Computed values

- ScMn6Si6 [P6/mmm]: r2SCAN+DMFT at 600 K with a fixed double counting, paramagnetic paramagnet's gap by DMFT 0.0 eV, largest instantaneous local moment along one axis by DMFT 2.13 μB, paramagnet's largest lasting local moment along one axis by DMFT 1.05 μB
- ZrTi2Ga4 [I4/mmm]: PBEsol+DMFT at 600 K with a fixed double counting, paramagnetic paramagnet's gap by DMFT 0.0 eV, mass enhancement by DMFT 1.20, electronic heat capacity coefficient γ by DMFT, per formula unit 14.3 mJ/(mol K²), instantaneous local moment by DMFT 1.653 μB, lasting local moment by DMFT 0.23 μB
- Mo3Mn3C [Fd-3m]: r2SCAN+DMFT at 600 K with a fixed double counting, paramagnetic paramagnet's gap by DMFT 0.0 eV, largest instantaneous local moment along one axis by DMFT 2.29 μB, paramagnet's largest lasting local moment along one axis by DMFT 0.91 μB
- Fe13Ge3 [Pm-3m]: PBEsol+DMFT at 600 K with a fixed double counting, paramagnetic paramagnet's gap by DMFT 0.0 eV, largest instantaneous local moment along one axis by DMFT 2.65 μB, paramagnet's largest lasting local moment along one axis by DMFT 2.42 μB
- antiperovskite Ti3AlN: PBEsol+DMFT at 600 K with a fixed double counting, paramagnetic paramagnet's gap by DMFT 0.0 eV, mass enhancement by DMFT 1.24, electronic heat capacity coefficient γ by DMFT, per formula unit 11.9 mJ/(mol K²), largest instantaneous local moment along one axis by DMFT 1.61 μB, paramagnet's largest lasting local moment along one axis by DMFT 0.20 μB
- ZrFe5Si3 [P2_1/m], double counting: fixed, bands: r2scan, kelvin: 600: r2SCAN+DMFT at 600 K with a fixed double counting, paramagnetic paramagnet's gap by DMFT 0.0 eV, paramagnet's largest lasting local moment along one axis by DMFT 1.45 μB, largest instantaneous local moment along one axis by DMFT 2.12 μB
- HfNi2Al5 [I4/mmm]: r2SCAN+DMFT at 600 K with a fixed double counting, paramagnetic paramagnet's gap by DMFT 0.0 eV, mass enhancement by DMFT 1.07, electronic heat capacity coefficient γ by DMFT, per formula unit 5.2 mJ/(mol K²), largest instantaneous local moment along one axis by DMFT 0.89 μB, paramagnet's largest lasting local moment along one axis by DMFT 0.04 μB
- VW [Pm-3m], double counting: fixed, kelvin: 600: PBEsol+DMFT at 600 K with a fixed double counting, paramagnetic paramagnet's gap by DMFT 0.0 eV, mass enhancement by DMFT 1.11, electronic heat capacity coefficient γ by DMFT, per formula unit 4.6 mJ/(mol K²), paramagnet's largest lasting local moment along one axis by DMFT 0.10 μB, largest instantaneous local moment along one axis by DMFT 1.78 μB